{"formula": "low-density non-crystalline InGaZnO4 (mass density 5.53 g/cm³)", "case": "O vacancy holding one H (charge 0; as H on metal; the missing O was bonded to 2 In and 1 Zn; nearest metals Zn at 1.9 Å, In at 2.2 Å, In at 2.2 Å, In at 3.2 Å and Zn at 3.2 Å)", "xc": "HSE06 on r2SCAN geometries", "remark": "not checked against measurements; a learned potential made the glass; it may ionize in a larger cell; this form is never the stable one in HSE06", "standard deviation of the whole ESR pattern from In, Ga and H hyperfine splittings [mT]": 916.3, "standard deviation of the whole ESR pattern from In, Ga and H hyperfine splittings (without the nucleus that adds most) [mT]": 19.6, "participation ratio of the spin (as a share of a cell of about 170 atoms)": 0.019}